Calculations on a neutral germanium-on-silicon antisite (site 1 of 2) in GeSi2N4 in P21/m, #11 (relative to the pure elements, supercell of 28 atoms) with PBE (remark: doubtful: it includes the strain energy of another functional's geometry) yield a ΔEf of 2.62 eV.